formula & space group & system & functional & maximum spin magnetic moment on a single atom [μB] \\
\hline
SrInFeF$_6$ & P3m1 & on the lattice of BaInFeF6 & DFT (r2SCAN) & 4.145 \\
HfVPtS$_6$ & P3m1 & - & OFR2 & 1.234 \\